Simulation summary

* low-density a-InGaZnO4 model with ρ = 4.75 g·cm⁻³, In atom (bonded to 5 O; to 6 O without the defect; 2.45 Å from the defect) at an O vacancy (charge 0; the missing O was bonded to 2 In and 1 Zn; nearest metals Zn at 1.6 Å, In at 1.9 Å, In at 2.5 Å, Ga at 3.0 Å and Ga at 3.5 Å): DFT-r2SCAN (remark: such values missed their lab check, which had only other elements; a learned potential made the glass) ¹¹⁵In quadrupolar coupling constant C_Q 118 MHz, asymmetry parameter η of the electric field gradient tensor 0.86